PBEsol (partly with r2SCAN force constants) + T-matrix and Boltzmann transport run on ZnInGaO4 (R3m), La on Zn's site, ordered model, charge +1, no free-carrier scattering, 1e20 defects/cm³, averaged over directions (remark: the same calculation in r2SCAN missed its lab check on dopants that give free carriers; the defect's scattering is probably a little low; the real, disordered material conducts heat much less well; probably a little high, from the phonon mesh) finished: Δ(1/κ) at 300 K = 31 m K/kW